First-principles data

r2SCAN ΔSCF on r2SCAN+rVV10 geometries gives a surface Mg atom (bonded to 5 O, and to I of the adsorbate; level with the adsorbate-free surface's top heavy atom; one of 2 alike) beside intact adsorbed SiH2I2 on bare MgO(100) (coverage 0.71 per nm²) (remark: its lab check passed, but had no case like this) a ΔBE(Mg 2p3/2) vs. the substrate peak of 0.71 eV, an initial-state part of BE(Mg 2p3/2) − BE(substrate Mg 2p3/2) of 0.66 eV and a Mg 2p3/2 final-state shift vs. the substrate line of 0.05 eV.
PBEsol ΔSCF on r2SCAN+rVV10 geometries predicts that a Mg atom (in C5H5Mg; bonded to 2 C, and to 3 N and Si of the surface) of reacted MgCp2 (split into C5H5Mg (on N and Si) and C5H5 (on Si)) on bare (0001) face of beta-Si$_{3}$N$_{4}$ (coverage 0.67 per nm²) (remark: not checked against measurements; the surface is metastable, as it has a lower form; other products may be lower) has a chemical shift of the Mg 2p3/2 binding energy relative to Mg bonded to 10 C in gaseous MgCp2 of -0.55 eV.
HSE06 ΔSCF on r2SCAN+rVV10 geometries gives a Mg atom (in C5H5Mg; bonded to 3 C, and to 2 N of the surface) of the adsorbed product of the step N-H* + MgCp2 → N-Mg(C5H5)* + CpH on AlN(10$\bar{1}$0) surface with every topmost Al capped by one NH$_{2}$ and every topmost N by one H (coverage 1.08 per nm²) (remark: not checked against measurements; the product may have lower forms) a chemical shift of the Mg 2p3/2 binding energy relative to Mg bonded to 10 C in gaseous MgCp2 of -1.66 eV.